reaction Ru(tmm)(CO)3* → Ru(CO)3* + tmm* on Ru(10-15) precovered with 8.9 CO per nm², 1.69 nm² cell, tmm: trimethylenemethane / harmonic transition-state theory on rev-vdW-DF2 (remark: this method missed its lab check on clean surfaces' barriers; an adsorbed state may be short-lived; the saddle has no imaginary mode on a rigid slab; may be too fast, as any rise to the separated fragments isn't counted) / log10 of the forward rate constant in s⁻¹ (200 °C) 5.5 / log10 of the forward rate constant in s⁻¹ (300 °C) 6.9 / log10 of the forward rate constant in s⁻¹ (400 °C) 7.8
NiCp(NO) adsorbed on Si-terminated NiSi2(111) precovered with 15.6 Ni per nm², supercell area of 1.15 nm² / rev-vdW-DF2 (remark: this method missed its lab check on clean surfaces) / adsorption energy (negative if bound) -2.58 eV
metal-insulator-metal stack of amorphous HfO$_2$ and amorphous SiO$_2$ with TiN(001) electrodes (oxygen excess of 1.7 nm⁻²), N atom (bonded to 6 Ti at 2.09 to 2.17 Å; 2.9 Å from the defect's centre; 2.1 Å into the electrode from the electrode's outer plane against the amorphous HfO2) at O on N's site (in the electrode's outer plane against the amorphous HfO2) in a stack / r2SCAN ΔSCF (remark: atoms' shifts narrowly missed their lab check; one small model of the interface; the stack has a lower, rebuilt form) / core-level N 1s binding-energy shift (relative to the same atom without the defect) 0.08 eV
the reaction SiH2C(CH3)(NCH3)2* → Me-amd* + SiH2* on Ni/Si-terminated NiSi(010) (axes b < a < c), Me-amd: N,N'-dimethylacetamidinate / rev-vdW-DF2 (remark: not checked against measurements) / reaction energy (each species adsorbed separately) -0.87 eV
reconstructed bare monoclinic HfO$_2$(001) with O then replaced by 2 Cl at 2.8 per nm², recoil ejection of HfCl from the surface, outward-normal kick to HfCl (3× Hf-O, 1× Hf-Cl surface bonds, Hf at −2.27 Å relative to the highest atom), 1.06 nm² cell area, 0 K, one trajectory, 12.06 eV recoil, fragment comprising the kicked atoms and ligands that remained bound to them, less any that dissociated / r2SCAN molecular dynamics (remark: may be off, as the trajectory didn't conserve energy well) / kinetic energy of the departing fragment along the normal (at 238 fs) 0.86 eV
hydroxylated hexagonal La$_2$O$_3$(0001) surface with 10.0 OH/nm², band of the Mo-O stretch of O bonded to three La and Mo (mixed with the symmetric La-O stretch of O bonded to three La and Mo; one mode per cell) at the reacting site after the step O-H* + MoO2Cl2 → O-MoO2Cl* + HCl, 1.2 nm² surface cell / r2SCAN+rVV10 (remark: not checked against measurements; one of several forms of this termination; the product may have lower forms) / infrared intensity (per cell, field normal to the surface) 87 km/mol
gaseous Cr(C16H22Si2) (C16H22Si2 has SMILES C[Si](C)(c1ccccc1)[Si](C)(C)c1ccccc1), from the crystal with space group Pnma, 4 formula units per primitive cell / rev-vdW-DF2 / dipole moment 0.39 D / mean Cr-C bond length 2.136 Å
intermediate of water-mediated In-Sb bond cleavage in In(OH)$_2$(H$_2$O)-SbH$_2$ (InSb cluster model) in aqueous solution, 3 further explicit waters, in pure water, hydrolysis; at this point: with the bond broken and no new group other than water on the metal / ωB97M-V/SMD//B3LYP-D4 / In-Sb Wiberg bond order (bond to the leaving group) 0.04 / intrinsic atomic orbital charge on the central In 1.59 e / intrinsic atomic orbital charge on the leaving Sb -0.48 e
O vacancy near the polar 4H-SiC/SiO$_2$ interfaces (model 3), 0.6 Å into the amorphous SiO2 from interface 1, the Si face, (0001), of 4H-SiC against SiO2, total charge 0, reaction: Si-Si + H2 → Si-H + H-Si / RPBE (remark: one path at one site in one model; not checked against measurements) / forward barrier 2.77 eV / reverse barrier 1.18 eV / reaction energy (final less initial state) 1.59 eV
zinc blende gallium(III) arsenide (F-43m, no. 216), boron–vacancy complex (B$_\text{Ga}$–V$_\text{Ga}$), charge 0, spin 3/2, about Cs symmetry, nucleus: As with 3 Ga at 2.46 Å, 3.89 Å from the atom with the most spin, mean of 2 alike / r2SCAN on HSE06 geometries (remark: the ground state is unsure; the isotropic part lacks core polarization; in a test radical the isotropic part was over 25% off the all-electron value) / isotropic ⁷⁵As hyperfine coupling a 145 MHz / axial ⁷⁵As hyperfine coupling b (A∥ = a + 2b) 32.9 MHz
rhombohedral lanthanum aluminum oxide (R-3c, no. 167), calcium substitutional on lanthanum, overall spin moment 1 μB when the defect charge is 0, 0 μB when it is -1 / HSE06 hybrid DFT / transition level above valence band (0/-1) 0.27 eV / transition level below conduction band (0/-1) 5.20 eV
adsorbate-free Ir(111), surface Ir atom (bonded to 9 Ir, and to Ti of the adsorbate; 0.1 Å above the adsorbate-free surface's top heavy atom) beside the adsorbed product of the step Ti(NMe2)4 → Ti(NMe2)3* + NMe2*, surface concentration Γ = 0.98 nm⁻² / PBEsol ΔSCF on r2SCAN+rVV10 geometries (remark: its lab check passed, but had no case like this; the product may have lower forms) / core-level Ir 4f7/2 binding energy (from the Fermi level, calibrated to one measured line) 60.42 eV / core-level Ir 4f7/2 binding-energy shift (relative to the substrate's own line) -0.39 eV
p(2×2) asymmetric-dimer reconstruction of clean Ge(100), Hf atom (in C6H18HfN3; bonded to 2 N and 2 H, and to 2 Ge of the surface) of the adsorbed product of the step Hf(NMe2)3* → Hf(NMe2)2* + NMe2* (earlier: Hf(NMe2)4 dissociates at its bond to NMe2), surface concentration Γ = 0.78 nm⁻² / r2SCAN ΔSCF on r2SCAN+rVV10 geometries (remark: its lab check passed, but had no case like this; its calibration, in a metal, may not carry over; the product may have lower forms; less sure, as electrons probably drifted into a level that the hole pulls down; less sure for a transition metal in a compound) / core-level Hf 4f7/2 binding energy (from the vacuum level of the adsorbate-free surface, calibrated to one measured line) 20.86 eV
the reaction OH* → H* + O* on Co/Si-terminated CoSi2(110) / optB88-vdW//rev-vdW-DF2 (remark: not checked against measurements) / reaction energy (each species adsorbed separately) -0.60 eV
Ti (P63/mmc), free-standing 0.87 nm diameter [2-1-10] nanowire, 10 atoms per repeat, 300 K, current along the wire / PBEsol on rescaled r2SCAN geometries (remark: not checked against measurements; functionals differ widely on its moments) / ballistic conductance 6.87 G₀ / ballistic conductance per cross-sectional area 0.924 ×10¹⁵ S/m² / ratio to the bulk's ballistic conductance per area 1.42 / ratio to the bulk's conductivity (at the same constant relaxation time) 1.01 / share of the ballistic conductance in the better-conducting spin channel 50 %
an O vacancy near the interface of Al2O3 on Si(001), 2.3 Å into the amorphous Al2O3 from interface 2, the lower (001) face of Si against Al2O3, at a site bonded to 3 Al / TASK (remark: one site in one model; shallow levels aren't counted; a lower structure may be missing) / stable charge across the gap of Si 2 e
bare rutile TiO2(110), ordered monolayer of the phosphonic acid C11H25O3P (R-PO(OH)2 → RPO3H* + H*, R = undecyl, H* on a surface anion), 5.23 molecules per nm², 2 per cell / r2SCAN+rVV10 on rev-vdW-DF2 geometries (remark: this kind of calculation missed its lab check; sensitive to the slab's thickness; such changes were mostly too negative; not every molecule is bonded to the surface; protons moved, so the layer isn't quite the equation's product) / change in work function on coating (the step in the vacuum level, with no band bending) -1.55 eV
diamond cubic elemental silicon (Fd-3m, no. 227), bismuth–vacancy complex (Bi$_\text{Si}$–V$_\text{Si}$), charge +1, spin 1, about Cs symmetry, nucleus: Si with 4 Si at 2.36 Å, 5.92 Å from the atom with the most spin, mean of 2 alike / HSE06 hybrid DFT (remark: the ground state is unsure; the isotropic part lacks core polarization) / principal ²⁹Si hyperfine value (smallest in size) -3.43 MHz / principal ²⁹Si hyperfine value (middle in size) -3.55 MHz / principal ²⁹Si hyperfine value (largest in size) -6.84 MHz
hydroxylated rutile SnO2(110), with 4.7 terminal OH and 4.7 bridging OH per nm², reaction O-GaEt2* + H2O → O-GaEt(OH)* + C2H6 (co-reactant's ligand exchange; following O-H* + GaEt3 → O-GaEt2* + C2H6; the grafted Ga is bonded to one O and one OH of the surface), 1.29 nm² cell / r2SCAN+rVV10 (remark: not checked against measurements; sensitive to the slab's thickness) / adsorption energy before reaction (negative if bound) -0.77 eV / reaction energy (from the separated reactants to the separated products) -1.28 eV / reaction energy (from the separated reactants to the separated products, at the best site found) -1.41 eV / reaction energy (from the separated reactants to the adsorbed products, before desorption) -1.52 eV / desorption energy of the gaseous product 0.24 eV
cubic GaN (gallium(III) nitride) (F-43m, no. 216), under uniaxial tension along [111], all other stress components relaxed / r2SCAN meta-GGA / strain energy (at 13.6% tensile strain) 202.4 meV/atom / strain energy (at 15% tensile strain) 235.7 meV/atom / strain energy (at 17.5% tensile strain) 289.9 meV/atom
the reaction SiBr2I2* → SiBr2I* + I* on Si-terminated TiSi(210) (axes b < c < a) / harmonic transition-state theory on rev-vdW-DF2 (remark: this method missed its lab check on barriers; an adsorbate has partly split; it probably has a faster way to split; no saddle, as the path falls straight to the products; further bonds break past the saddle) / log10 of the forward rate constant in s⁻¹ (200 °C) 12.0 / log10 of the forward rate constant in s⁻¹ (300 °C) 12.1 / log10 of the forward rate constant in s⁻¹ (400 °C) 12.1
4H-carborundum (P6$_3$mc, no. 186), phosphorus–vacancy complex (P$_\text{C}$–V$_\text{C}$), at two h-type C lattice sites, spin moment 1 μB in the 0 charge state and 0 μB in the -1 charge state / DD-r2SCAN (remark: one charge is never the lowest (negative U); such values missed their lab check) / relaxation energy (charge 0, from the geometry of charge -1) 0.63 eV / Huang Rhys factor (charge 0, from the geometry of charge -1) 19 / effective phonon energy (charge 0, along the 0/-1 configuration coordinate) 29 meV / relaxation energy (charge -1, from the geometry of charge 0) 0.74 eV / Huang Rhys factor (charge -1, from the geometry of charge 0) 20 / effective phonon energy (charge -1, along the 0/-1 configuration coordinate) 34 meV
non-crystalline InGaZnO$_4$, metal with a share of the trapped electrons at an O vacancy holding one H (charge -1; with two electrons trapped on metals) / r2SCAN meta-GGA (remark: such values missed their lab check, which had only other elements; a learned potential made the glass; most sites may ionize in a larger cell; some sites aren't minima in HSE06; some sites include a lasting rearrangement of the glass; most sites are probably less stable than at charge +1) / size of the quadrupole coupling C_Q of ¹¹⁵In (mean over the 4 sites where it's bonded to 4 O and 1 H) 200 MHz / size of the quadrupole coupling C_Q of ¹¹⁵In (mean over the 8 sites where it's bonded to 5 O) 208 MHz
amorphous indium zinc oxide with an atomic In:Zn ratio of 1:3, O atom (bonded to 2 In and 2 Zn; 3.16 Å from the defect) at an O vacancy holding one H (charge +1; as H on metal; the missing O was bonded to 1 In and 3 Zn; nearest metals Zn at 1.7 Å, Zn at 2.2 Å, In at 2.2 Å, Zn at 2.5 Å and Zn at 3.2 Å) / r2SCAN meta-GGA (remark: such values missed their lab check; a learned potential made the glass) / quadrupole coupling C_Q of ¹⁷O -1.42 MHz / field-gradient asymmetry η 0.51
α-aluminium oxide (R-3c, no. 167), nickel interstitial, overall spin moment 0 μB when the defect charge is 0, 1 μB when it is -1 / HSE06 hybrid DFT (remark: one charge is never the lowest (negative U)) / mass-weighted displacement ΔQ between the charge states (0/-1) 3.27 amu^½ Å / largest displacement of an atom between the charge states (0/-1) 0.50 Å
O out-diffusion at Si-terminated NbSi$_2$(10-12), 4.9 O/nm² adlayer (5/cell), weakest-bound atom, 2.15–4.3 Å deep → subsurface ≤ 2.15 Å deep, most stable site of each range, rest on the surface / r2SCAN+rVV10 on rescaled rev-vdW-DF2 geometries (remark: not checked against measurements; not the effective barrier, as the route passes a lower minimum that would trap the atom) / energy of the saddle point relative to the starting site (without zero-point energy) 0.90 eV
β-PbF$_2$ (111) surface, reaction Pb(CO)* + 2 F* → Pb vacancy + PbF2(CO)(g) at a top Pb atom (originally bonded to 7 F), 1.35 nm² supercell / RPBE//r2SCAN+rVV10 (remark: not checked against measurements; a state may be metastable; the vacancy's form may be peculiar to r2SCAN+rVV10) / desorption energy of the etch product 0.27 eV
a-In–Ga–Zn–O with cation ratio In:Ga:Zn = 2:1:1, O atom (neighbours Zn at 2.05 Å (which has 4 O), In at 2.15 Å (6 O), In at 2.17 Å (6 O), In at 2.20 Å (3 O); 3.39 Å from the defect) at an O vacancy (charge 0; the missing O was bonded to 1 In and 2 Ga; nearest metals In at 1.5 Å, Ga at 1.7 Å, Ga at 2.8 Å, Zn at 3.2 Å and Zn at 3.3 Å), convolved with a 1 eV broadening function, energies calibrated on the observed peak of ZnO / r2SCAN with half a core hole (remark: not checked against measurements; a learned potential made the glass) / peak cross-section of the O K-edge absorption (1st of 4 peaks) 1.00 Mb / peak cross-section of the O K-edge absorption (2nd of 4 peaks) 1.02 Mb / peak cross-section of the O K-edge absorption (3rd of 4 peaks) 0.78 Mb / peak cross-section of the O K-edge absorption (4th of 4 peaks) 0.39 Mb
Pd_5/1T-PtSe$_2$ (monolayer), most stable configuration found, no reaction with the surface / DFT (PBEsol) (remark: the same calculation in r2SCAN+rVV10 missed its lab check; rests on an intact structure that is metastable against reacting with the surface) / binding energy per atom against isolated adatoms (positive if bound) 0.34 eV / energy to detach one atom as an isolated adatom 0.48 eV / energy per atom relative to the bulk metal 1.26 eV / binding energy per atom against free atoms (positive if bound) 3.18 eV / energy to split into adsorbed clusters of 3 and 2 atoms 0.79 eV
SiH$_3$SiH$_2$SiH$_2$_ad on the Si termination of tetragonal MoSi$_2$(112) already bearing Br adatoms at an areal density of 6.5 nm⁻², supercell area of 1.24 nm² / rev-vdW-DF2 (remark: this method missed its lab check on clean surfaces; the surface itself rearranges; the layer rearranges into a higher form than its reference, and a lower one may exist; the layer has a lower arrangement that the search missed) / formation energy (against SiH4(g) and H2(g)) -0.14 eV / change in adsorption energy from the clean surface (positive if weaker) 0.88 eV
additional O atom in a-Ru$_{50}$Ti$_{50}$, in one cell, at the highest saddle of the easiest endless path, with nearby atoms Ti 2.01, Ti 2.05, Ru 2.08, Ti 2.13, Ru 2.31 Å away, without zero-point energy / RPBE on rescaled r2SCAN geometries (remark: not checked against measurements; for H in metallic glasses such barriers are mostly above the measured ones; a learned potential made the glass) / activation energy of permeation (per atom, from triplet O2 gas) -1.87 eV / activation energy of diffusion 2.01 eV
O interstitial in amorphous In-Ga-O (In:Ga = 1:5), at a site where it relaxes in charge state 0 to a peroxide ion, with O–Ga bonds of 2.00 and 2.09 Å on one O and 1.87 and 1.99 Å on the other / HSE06 hybrid DFT (remark: a learned potential made the glass; not checked against measurements, and a related check on crystals missed; a single hole may be bound too weakly; one site in one model; includes a lasting rearrangement of the glass) / effective correlation energy U -1.16 eV